Pb<sub>5</sub>Sn<sub>2</sub>S<sub>5</sub>Se<sub>2</sub> (Cm, no. 8), neutral point defect V<sub>S</sub> (site 5 of 5), 42-atom simulation cell, with respect to the elemental phases by DFT (r2SCAN) → formation energy 2.2 eV
TaNb3W3Mo (R3m), neutral Mo-on-Nb antisite (next to 6 Nb and 2 W), 32-atom cell, from the pure elements by DFT (r2SCAN) → formation energy -0.3 eV
In2Ga4N5As (P3), neutral N vacancy (next to 4 Ga), 36-atom cell, from the pure elements by SevenNet-l3i5+D3(BJ) (machine-learned potential) → formation energy 2.8 eV
HfZrGa<sub>2</sub> (C2, no. 5), neutral point defect O<sub>i</sub>, 32-atom simulation cell, with respect to the elemental phases by MACE-MPA-0 (machine-learned potential) → formation energy -3.9 eV
Ba<sub>2</sub>Pd<sub>6</sub>AlB (C2/m, no. 12), neutral point defect Al<sub>Pd</sub>, 30-atom simulation cell, with respect to the elemental phases by hybrid DFT (HSE06) (remark: doubtful: it includes the strain energy of another functional's geometry) → formation energy 0.7 eV
rubidium monoxide (Rb<sub>2</sub>O) (R-3m, no. 166), neutral point defect H<sub>i</sub>, 24-atom supercell, Rb-rich conditions by DFT (LDA) (remark: doubtful: it includes the strain energy of another functional's geometry) → formation energy -1.5 eV
TiCu2Al (P4mm), neutral Al vacancy (site 1 of 3), 48-atom cell, from the pure elements by SevenNet-l3i5 (machine-learned potential) → formation energy 1.7 eV
MgZn3SSe3 (Cm), neutral Mg-on-Zn antisite (site 1 of 3), 32-atom cell, from the pure elements by PET-MAD-S 1.6 (machine-learned potential) → formation energy -1.2 eV
BaRuCoO<sub>5</sub> (C2/c, no. 15), neutral point defect V<sub>O</sub> (site 1 of 3), 32-atom simulation cell, with respect to the elemental phases by GAM (remark: doubtful: it includes the strain energy of another functional's geometry) → formation energy 0.1 eV
Mg<sub>6</sub>ZnGa (Amm2, no. 38), neutral point defect V<sub>Mg</sub> (site 2 of 4), 32-atom simulation cell, with respect to the elemental phases by DFT (r2SCAN) → formation energy 0.5 eV
Pb6SnS7 (Immm), neutral Cu interstitial, 28-atom cell, from the pure elements by SCAN (remark: doubtful: it includes the strain energy of another functional's geometry) → formation energy 1.2 eV
In<sub>4</sub>Al<sub>3</sub>PAs<sub>6</sub> (R3m, no. 160), neutral point defect In<sub>i</sub>, 42-atom simulation cell, with respect to the elemental phases by OFR2 (remark: doubtful: it includes the strain energy of another functional's geometry) → formation energy 3.1 eV
HfZr<sub>2</sub>TaSe<sub>8</sub> (P2/m, no. 10), neutral point defect V<sub>Zr</sub> (site 2 of 2), 24-atom simulation cell, with respect to the elemental phases by r2SCAN+rVV10 (remark: doubtful: it includes the strain energy of another functional's geometry) → formation energy 7.2 eV
BaCu<sub>3</sub>S<sub>3</sub> (R-3, no. 148), neutral point defect V<sub>S</sub>, 28-atom simulation cell, with respect to the elemental phases by DFT (r2SCAN) → formation energy 1.7 eV
In<sub>6</sub>GaAs<sub>6</sub>Sb (P1, no. 1), neutral point defect In<sub>i</sub>, 28-atom simulation cell, with respect to the elemental phases by r2SCAN+D4 (remark: doubtful) → formation energy 2.4 eV
Mo<sub>3</sub>Rh<sub>5</sub> (Amm2, no. 38), neutral point defect V<sub>Rh</sub> (site 1 of 3), 32-atom supercell, Mo-rich conditions by r2SCAN+rVV10 → formation energy 2.5 eV
BaYF<sub>5</sub> (P4/mmm, no. 123), neutral point defect V<sub>Y</sub>, 28-atom simulation cell, with respect to the elemental phases by SOGGA (remark: doubtful: it includes the strain energy of another functional's geometry) → formation energy 18.7 eV
G-phase Ti<sub>6</sub>Ni<sub>7</sub>Al<sub>16</sub>, neutral point defect V<sub>Ni</sub> (site 1 of 2), 29-atom simulation cell, with respect to the elemental phases by DFT (LDA) (remark: doubtful: it includes the strain energy of another functional's geometry) → formation energy 1.9 eV
HfTi3C2N2 (P4/mmm), neutral N vacancy (next to 2 Hf and 4 Ti), 32-atom cell, from the pure elements by vdW-DF3-opt2 (remark: doubtful: it includes the strain energy of another functional's geometry) → formation energy 3.5 eV
La<sub>2</sub>RhNiB<sub>2</sub>N<sub>2</sub> (P-4m2, no. 115), neutral point defect V<sub>Ni</sub>, 32-atom simulation cell, with respect to the elemental phases by DFT (r2SCAN) → formation energy 2.0 eV
AgPbBr3 (Pm), neutral Pb vacancy, 35-atom cell, from the pure elements by DFT-PBEsol (remark: doubtful) → formation energy 3.0 eV
SrTaNO<sub>2</sub> (Pm, no. 6), neutral point defect V<sub>O</sub> (site 2 of 6), 30-atom simulation cell, with respect to the elemental phases by MACE-MPA-0 (machine-learned potential) → formation energy 6.0 eV
InGa<sub>2</sub>P<sub>2</sub>Sb (Cm, no. 8), neutral point defect V<sub>P</sub> (next to 2 Ga and 2 In), 36-atom simulation cell, with respect to the elemental phases by DFT-PBEsol (remark: doubtful) → formation energy 2.5 eV
Mo<sub>5</sub>Cr<sub>4</sub> (I4/mmm, no. 139), neutral point defect V<sub>Mo</sub> (8-fold site), 27-atom supercell, Cr-rich conditions by DFT (r2SCAN) (remark: doubtful) → formation energy 3.0 eV